First-principles data

At the DD-PBE0 on HSE06 geometries level, Zn replacing Ga paired with an As vacancy defect in cubic gallium monoarsenide (charge -1, spin 1/2, about Cs symmetry, nucleus: As with 4 Ga at 2.44 to 2.52 Å, 5.96 Å from the atom with the most spin, mean of 2 alike) (remark: this charge is never the stable one) shows an eQV_zz/h at the ⁷⁵As nucleus of 26.9 MHz and a Voronoi atomic spin population ρ of 0.025 electrons.